DFT results

* Al8 Ni1 Sc2 [#123]: r2SCAN interband ε2 (3 eV) 18, interband ε2 (5 eV) 10